At the r²SCAN on r²SCAN+rVV10 geometries level, a surface Cu atom (bonded to 8 Cu, and to 2 C of the adsorbate; 0.1 Å above the adsorbate-free surface's top heavy atom) beside intact adsorbed acetylacetone (enol) on Cu(100) (clean surface) (adsorbed at a surface density of 0.99 × 10¹⁴ per cm²) shows a Bader atomic charge q(Cu) in the electronic ground state of 0.12 e and a q_Bader(Cu) with the core hole (hole charge included) of 0.61 e.